First-principles data

HSE06 + spin-orbit coupling run on rhombohedral Bi3ScS6 (bismuth scandium sulfide) (R-3), n-type carriers finished: Seebeck coefficient at 600 K and a carrier concentration of 1e+18 cm⁻³ = -669 uV/K, Seebeck coefficient at 600 K and a carrier concentration of 1e+19 cm⁻³ = -471 uV/K, Seebeck coefficient at 600 K and a carrier concentration of 1e+20 cm⁻³ = -273 uV/K, Seebeck coefficient at 600 K and a carrier concentration of 1e+21 cm⁻³ = -75 uV/K
HSE06 + spin-orbit coupling run on monoclinic Bi2Si2O7 (C2/m), p-type carriers finished: Seebeck coefficient at 600 K and a carrier concentration of 1e+18 cm⁻³ = 646 uV/K, Seebeck coefficient at 600 K and a carrier concentration of 1e+19 cm⁻³ = 448 uV/K, Seebeck coefficient at 600 K and a carrier concentration of 1e+20 cm⁻³ = 254 uV/K, Seebeck coefficient at 600 K and a carrier concentration of 1e+21 cm⁻³ = 90 uV/K